At the DD-r2SCANH with spin-orbit coupling level, La1 O2 Te1 Y1 (I4mm) shows a DD-r2SCANH minimum direct gap minus fundamental gap of 0.56 eV.

According to Boltzmann equation in r2SCAN+U, NiGa2O4 (Imma) has a proportion of κ_lat due to intermode phonon tunnelling at room temperature (Boltzmann transport, r²SCAN+U) of 1.24 % and a mean fractional phonon linewidth ⟨Γ/ω⟩ at room temperature from r²SCAN+U of 1.1 %.

According to linear response in r2SCAN, ScZr3 (Pm-3m) has a λep (r2SCAN) of 1.37.

According to DFT (r2SCAN), Cu2 S1 (Pn-3m) has an electronic contribution to the dielectric constant from r2SCAN of 6.96.